When ScPdGa (space group P$\bar{6}$m2, no. 187) is calculated with PBEsol, the θ$_{D}$^el is 314.0 K.
We ran PET-OMAD-S (machine-learned potential) on BeZnSnGeP4 (space group I-4, No. 82) and found that its θ$_{D}$^el is 408.5 K.
We ran PBEsol on Mg$_{6}$STe$_{5}$ (space group C2/m, no. 12) and found that its θ$_{D}$^el is 312.0 K.
When LaNdAl$_{2}$O$_{2}$Se$_{4}$ (space group Cm, no. 8) is calculated with MACE-MPA-0 (machine-learned potential), the θ$_{D}$^el is 329.8 K.
When La$_{4}$CoSb$_{2}$ (space group Cmmm, no. 65) is calculated with SevenNet-0 (machine-learned potential) (remark: doubtful: it relaxed to a cell whose proportions differ from the given one's by over 8%), the θ$_{D}$^el is 147.6 K.
When Mg$_{5}$BeNiO$_{8}$ (space group Immm, no. 71) is calculated with PBEsol, the θ$_{D}$^el is 806.0 K.
We ran PBEsol on K$_{2}$N$_{2}$Cl (space group C2/m, no. 12) and found that its θ$_{D}$^el is 265.0 K.
We ran HSE06 on Ta$_{2}$TiVFe$_{2}$ (space group C2/m, no. 12) and found that its θ$_{D}$^el is 402.7 K.
We ran MACE-MPA-0+D3(BJ) (machine-learned potential) on PbInGaO$_{4}$ (space group Imma, no. 74) and found that its θ$_{D}$^el is 273.4 K.
We ran r2SCAN on Cr3MnO8 (space group Cm) and found that its θ$_{D}$^el is 624.1 K.
We ran PET-OMat-S (machine-learned potential) on Sn4Cd2Te5S (space group Cmmm) and found that its θ$_{D}$^el is 182.4 K.
When RbKTlFeO$_{4}$ (space group I$\bar{4}$, no. 82) is calculated with N12 (remark: not the ground state), the θ$_{D}$^el is 204.1 K.